Crystal, Symmetry, Case, Theory, Remark, Result
the reaction CH3NH2* → CH3* + NH2* on Si-terminated tetragonal WSi2(112), -, -, harmonic transition-state theory on rev-vdW-DF2, this method missed its lab check on barriers, "decadic logarithm of the forward rate coefficient in s⁻¹ at 200 °C -2.9; decadic logarithm of the forward rate coefficient in s⁻¹ at 300 °C -0.1; decadic logarithm of the forward rate coefficient in s⁻¹ at 400 °C 1.8; common logarithm of the rate constant of the back reaction in s⁻¹ per site, at 300 °C and unit coverages -13.1; log10 of the reactive sticking coefficient at 300 °C -6.3"
YAl3N4, No. 8, "boron incorporated on the aluminum sublattice, an ordered alloy, on the 2a site with 4 N neighbours at a mean 1.92 Å", DD-RSH-CAM, -, donor level (0/+) above E_v 1.30 eV; donor level (0/+) below E_c 2.97 eV; acceptor level (-/0) above E_v 4.06 eV; acceptor level (-/0) below E_c 0.21 eV
Si–Si bond scission by aqueous HF2⁻ in SiH2(OH)-Si(SiH3)2GeH3 (SiGe cluster model), -, "3 further explicit waters, etchant at 1 mol/L, associative path", LC-ωPBE-D3(BJ)/SMD//B3LYP-D4, this method missed its lab check, "Gibbs free energy of the fourth transition state (H transfer) relative to the separated reactants at 25 °C 53.9 kJ/mol; relative free energy of the product complex (PC) at 25 °C, with the sum of the isolated reactants set to zero -74.7 kJ/mol"
gas-phase bond fission of CFBr yielding CF + Br, -, -, B2GP-PLYP-D3(BJ)//ωB97X-D3(BJ), not checked against measurements, bond dissociation energy (BDE) at 0 K 2.57 eV
AlN (aluminum nitride), -, "iron incorporated on the aluminum sublattice, neutral, 5 unpaired electrons, 1e20 defects/cm³, averaged over directions", HSE06 (partly with r2SCAN force constants) + T-matrix and Boltzmann transport, the same calculation in r2SCAN missed its lab check; leaves out scattering by the defect's spin or reorientation, 200 K lattice thermal conductivity 322 W m-1 K-1; 400 K lattice thermal conductivity 147 W m-1 K-1; 600 K lattice thermal conductivity 98.1 W m-1 K-1
nitrided SiO2/Si(001), -, O atom (bonded to 2 Si at 1.61 to 1.62 Å with an angle of 158°; 3.3 Å from the defect's centre; 0.7 Å into the amorphous SiO2 from the interface) at an N dangling bond (backed by two Si) with O in place of the N (charge 0; 1.9 Å into the amorphous SiO2 from the interface) in a stack, HSE, one small model of the interface, IAO atomic charge of oxygen in the electronic ground state -0.90 e
"SiO2 (amorphous, 4.1 surface OH per nm²)", -, "O atom (in Cl4HOSi2; bonded to H and Si; donating an H bond to O) of the adsorbed product of the step O-Si(SiCl3)Cl2* + H2O → O-Si(SiCl3)Cl(OH)* + HCl (earlier: Si2Cl6 binds at O-H and loses Cl as HCl; SiCl3 = trichlorosilyl), coverage 0.69 per nm²", r2SCAN on r2SCAN+rVV10 geometries, "one small patch, and a learned potential made the glass; the surface is metastable, as it has a lower form; the product may have lower forms", "Bader charge on O in the ground state -1.50 e; net Bader charge of the core-ionized oxygen atom, core-hole charge included -0.88 e; number of electrons gained by the adsorbate on core-hole formation from Bader analysis, which overestimates the charge transfer 0.12"
gas-phase reaction GaMe(NMe2)2 → GaMe(NMe2) + NMe2, -, -, a collision-limit estimate on r2SCAN-D4//PBE0-D3(BJ), not checked against measurements, log10 of the upper-bound first-order rate constant (s⁻¹) in the high-pressure limit at 200 °C -11.8; log10 of the upper-bound first-order rate constant (s⁻¹) in the high-pressure limit at 300 °C -6.3; log10 of the upper-bound first-order rate constant (s⁻¹) in the high-pressure limit at 400 °C -2.5
pristine am-InGaZnO4 surface, -, "Cl atom (bonded to 2 Zn of the surface) of reacted SiMe3Cl (split into C3H9Si (on O) and Cl (on Zn)), coverage 0.86 per nm²", HSE06 ΔSCF on r2SCAN+rVV10 geometries, "not checked against measurements; one small patch, and a learned potential made the glass; other products may be lower", Cl 2p3/2 XPS chemical shift from Cl bound to Si in gas-phase chlorotrimethylsilane (TMSCl) -0.60 eV
gas-phase reaction MoCl5 + cyclo[OSiH2OSiH2] → Mo(OSiH2OSiH2Cl)Cl4, -, second reactant: a molecular model of a siloxane ring of two Si; surface modeled: silica, transition-state theory with Eckart tunneling on PW6B95-D3(BJ)//ωB97X-D3(BJ), "not checked against measurements; overstated, as the saddle lies below the reactants", base-10 logarithm of the limiting high-pressure rate constant k_∞ in cm³ molecule⁻¹ s⁻¹ at 100 °C -9.9; base-10 logarithm of the limiting high-pressure rate constant k_∞ in cm³ molecule⁻¹ s⁻¹ at 200 °C -10.8; base-10 logarithm of the limiting high-pressure rate constant k_∞ in cm³ molecule⁻¹ s⁻¹ at 300 °C -11.5; base-10 logarithm of the limiting high-pressure rate constant k_∞ in cm³ molecule⁻¹ s⁻¹ at 400 °C -11.9
bare monoclinic ZrO2(-111), -, "surface O atom (bonded to 3 Zr, and to Mo of the adsorbate; 0.9 Å below the adsorbate-free surface's top heavy atom) beside intact adsorbed MoO2Cl2, coverage 0.75 per nm²", PBEsol ΔSCF on r2SCAN+rVV10 geometries, "its lab check passed, but had no case like this; at best metastable, as a reacted form is lower", O 1s XPS peak position on a binding-energy scale zeroed at the adsorbate-free surface's vacuum level and calibrated with one measured line 534.92 eV; ΔE_B(O 1s) relative to the substrate line -0.42 eV
gaseous chlorodimethylaluminium (AlMe2Cl), -, "Al atom (bonded to 2 C and Cl), isolated molecule", PBEsol ΔSCF on r2SCAN+rVV10 geometries, "its lab check passed, but lacked some of these elements; its calibration, in a metal, may not carry over", "Al 2p3/2 ionization potential (IP, relative to vacuum, aligned to one experimental line) 80.37 eV"
the reaction Pt(CH3)2(CO)2* → Pt(CH2)(CH3)(CO)2* + H* on Si-terminated PtSi(011) (axes b < a < c), -, -, RPBE//rev-vdW-DF2, "the barrier may be too low, as DFT didn't follow the whole path; it probably has a faster way to split", activation energy from the adsorbed reactant 0.82 eV; E_TS relative to the gas-phase reactant 0.62 eV
gas-phase dissociative electron attachment e⁻ + TaCl(OEt) → TaCl + OEt⁻, -, -, PBE0-D3(BJ)//ωB97X-D3(BJ), not checked against measurements; a ground state's spin is unsure, thermochemical reaction threshold ΔE(0 K) 3.89 eV
InGaZnO4 (R3m) with W on 11.1% of the Ga sites (1.4×10²¹ cm⁻³), -, "crystal with Ga and Zn in separate layers, periodic array of neutral dopants, at the undoped r2SCAN lattice, site symmetry m, no spin-orbit coupling", LAK on r2SCAN geometries, "not checked against measurements; another form is close in energy, and other methods may prefer it", mean energy of the second-lowest minority-spin W d level in the conduction band (above the valence band edge) 5.06 eV; bottom of the second-lowest minority-spin W d level in the conduction band (above the valence band edge) 4.96 eV; top of the second-lowest minority-spin W d level in the conduction band (above the valence band edge) 5.25 eV; filling of the second-lowest minority-spin W d level in the conduction band 0.0 %; share on W of the second-lowest minority-spin W d level in the conduction band 64 %
XeF2 adsorbed on Mo(110)-(2×1)-O with 0.5 ML O in threefold hollows, -, "coverage 0.89 per nm², reacted: split into Xe (unbound) and 2 × F (on Mo), 2 Xe-F bonds opened", r2SCAN+rVV10, -, "min. d(F–Mo), adsorbate F to surface Mo 2.10 Å"
amorphous phase of In-Ga-Zn-O with 10:1:1 cation stoichiometry, -, "O atom (bonded to 3 In at 2.09 to 2.18 Å), defect-free, quenched sample 2", r2SCAN with semicore states, such values missed their lab check; a learned potential made the glass, ¹⁷O quadrupole coupling constant (C_Q) 5.14 MHz
reaction [Ga(H2O)6]³⁺ + C2H4N4 ⇌ [Ga(C2H4N4)(H2O)5]³⁺ + H2O in aqueous solution, -, "ligand, in any protonation state: 3-amino-1,2,4-triazole", r2SCAN-D4/SMD//B3LYP-D4 with no outer waters, the same calculation in ωB97M-V/SMD missed its lab check; the method's mean absolute error on like measurements is 8.8 log units, log10 of the stability constant at 25 °C 3.2
a-TiO2 with an OH site density of 4.1 sites/nm², -, "reaction Mo(CO)6 → Mo(CO)5* + CO, 1.46 nm² cell", r2SCAN+rVV10, one patch of a glass that a learned potential made, d_TS(Mo–O) of the bond formed in the reaction 2.76 Å; Mo–C separation at the saddle point for the bond that breaks 2.76 Å; lower limit on the imaginary-mode wavenumber at the TS 127 cm⁻¹; ΔE_ZPE of the transition state with respect to the isolated reactants -0.01 eV
bixbyite indium oxide, No. 206, "carbon incorporated on the oxygen sublattice, charge -1, 1 unpaired electron, no free-carrier scattering, 1e20 defects/cm³", PBEsol (partly with r2SCAN force constants) + T-matrix and Boltzmann transport, the same calculation in r2SCAN missed its lab check on dopants that give free carriers; the defect's scattering is probably a little low; leaves out scattering by the defect's spin or reorientation; the change in the bonds probably reaches beyond the atoms calculated, "lattice thermal conductivity suppression (1 − κ_L/κ_L,0) at 300 K 11 %; additional thermal resistivity at 300 K 9.7 m K/kW"
CNC(CH3)NCHO adsorbate on Ir(111), -, -, r2SCAN+rVV10//rev-vdW-DF2, the same calculation in rev-vdW-DF2 missed its lab check, "formation energy relative to CH4(g), NH3(g), H2O(g) and H2(g) 5.07 eV"
CoCl2(10-14), -, "reaction CoI* + Cl* → Co vacancy + CoClI(g) at a top Co atom (originally bonded to 5 Cl), 1.49 nm² cell", r2SCAN+rVV10, not checked against measurements, E_des(etch product) 2.81 eV
GaN (gallium nitride), -, "copper incorporated on the gallium sublattice, net spin 3 μB at charge +1 and 2 μB at charge 0", r²SCAN, "such barriers missed their lab check, and real ones can be far lower", "classical barrier for hole capture at charge state 0 (configuration-coordinate diagram) 0.02 eV; Marcus hole-capture barrier, q = 0 0.02 eV"
ZrC (zirconium carbide), No. 225, "copper diffusing by the vacancy mechanism, on C's site, paired with a vacancy of C, rich limits set by the pure elements or spontaneous vacancies, ignoring other compounds", r²SCAN, this method missed its lab check; diffusion in real samples may be far faster, "activation energy of diffusion with equilibrium vacancies, Zr-rich 2.92 eV; activation energy of diffusion with equilibrium vacancies, C-rich 4.06 eV"